Computed values

Q: What does GGA-PBEsol give for SnSi<sub>5</sub> (No. 44)?
A: The theoretical widest gap in the density of states around E<sub>F</sub> is 0.217 eV and the theoretical energy of the lowest unoccupied state relative to the highest occupied state is 0.217 eV.